First-principles data

According to rigid-ion Morse (force field), SnSi2O6 (space group C2) (+5.4% shear strain between [001] and [010]) has a strain energy of 2.074 meV per atom and a shear stress of 0.907 GPa.